DFT (PBEsol) run on CaCo2As2 [I4/mmm] finished: magnetic moment per atom = 0.25 Bohr magnetons per atom
DFT (PBEsol) run on VNbO4 [P-421m] finished: magnetic moment per atom = 0.33 Bohr magnetons per atom
DFT-LDA run on 1T-FeCl2 [P-3m1], sheet, 1 layer finished: magnetic moment per atom = 1.33 Bohr magnetons per atom
HSE06 hybrid DFT run on PbFCl-type PrOCl [P4/nmm, No. 129] finished: magnetic moment per atom = 0.67 Bohr magnetons per atom
DFT (PBE) run on Co, (110)-cut slab, about 8 Å thick, with copper in place of the outermost cobalt finished: magnetic moment per atom = 1.08 Bohr magnetons per atom
DFT-LDA run on CoAg(11-20) slab [P-6m2, No. 187], d_slab = 5.3 Å finished: magnetic moment per atom = 0.80 Bohr magnetons per atom
DFT (PBE) run on MnVN2 [R-3m], (11-20) surface, 7.2 Å film finished: magnetic moment per atom = 0.79 Bohr magnetons per atom
DFT-LDA run on tetragonal FeTe, two-dimensional (2D) nanosheet, 3-layer-thick film finished: magnetic moment per atom = 1.05 Bohr magnetons per atom
RPBE run on Fe2Ni, (10-10)-cut slab, thickness ≈ 10 Å, indexed as {211} in the underlying cubic cell finished: magnetic moment per atom = 2.04 Bohr magnetons per atom
DFT (PBE) run on Co2Cu(0 0 1) slab [P2/m, No. 10], d_slab = 18.5 Å finished: magnetic moment per atom = 1.14 Bohr magnetons per atom
DFT (PBE) run on FeAg3 [Pm-3m, No. 221] (remark: not the ground state) finished: magnetic moment per atom = 0.76 Bohr magnetons per atom
DFT (PBEsol) run on CoPd(1 0 0) slab [Pmmn, No. 59], d_slab = 6.6 Å finished: magnetic moment per atom = 1.14 Bohr magnetons per atom
DFT (PBE) run on RhCo(10-10) slab [R-3m, No. 166], d_slab = 4.6 Å finished: magnetic moment per atom = 1.38 Bohr magnetons per atom
DFT (PBE) run on K3RbNi2O4 [Amm2, No. 38] finished: magnetic moment per atom = 0.40 Bohr magnetons per atom
rev-vdW-DF2 run on CrSbS3 [P3m1, No. 156], two-dimensional (2D) nanosheet, 2-layer-thick film finished: magnetic moment per atom = 0.60 Bohr magnetons per atom
TPSS run on MgPtMnO4 [Imma, No. 74] finished: magnetic moment per atom = 0.43 Bohr magnetons per atom
DFT (PBEsol) run on HfWNi4, (100)-cut slab, ~8 Å slab cut parallel to {001} of the tetragonal parent structure, with Co occupying the outermost Ni sites finished: magnetic moment per atom = 0.24 Bohr magnetons per atom
DFT (PBEsol) run on TiCrSb2 [P-3m1], (11-20) surface, 6.1 Å film finished: magnetic moment per atom = 0.76 Bohr magnetons per atom
PBE+D3(BJ) run on Fe2AsI [P4mm, No. 99], two-dimensional (2D) nanosheet, 4-layer-thick film finished: magnetic moment per atom = 1.18 Bohr magnetons per atom
DFT (PBE) run on FeCu2PdN [P4/mmm, No. 123] finished: magnetic moment per atom = 0.55 Bohr magnetons per atom
SCAN run on SrEuTi2O6 [Fm-3m, No. 225] finished: magnetic moment per atom = 0.70 Bohr magnetons per atom
DFT (PBEsol) run on Fe2Ni3(10-11) slab [R-3m, No. 166], d_slab = 8.5 Å finished: magnetic moment per atom = 1.45 Bohr magnetons per atom
PBEsol+U run on TiNbO4, (100) film, about 10 Å thick ({110} on the underlying tetragonal axes), with Se for the outermost O finished: magnetic moment per atom = 0.08 Bohr magnetons per atom
DFT (PBEsol) run on Ni3Fe, (111)-cut slab, about 8 Å thick, with cobalt in place of the outermost nickel finished: magnetic moment per atom = 1.54 Bohr magnetons per atom